Formula  Space group  Theory  Bulk modulus K [GPa]
Cs8PdI6  P4/mmm  r2SCAN+rVV10  12